- ordered Mg0.5Zn0.5PbAs2 (I-4), under uniaxial strain of +1.2% in the [100] direction: PBEsol minimum optical phonon frequency ω_min at the Γ point (imaginary modes negative) 42.99 1/cm